formula; functional; remark; DOS near EF (about ±0.2 eV) [states/eV per atom]
bcc gold; WC+SOC; doubtful; 0.294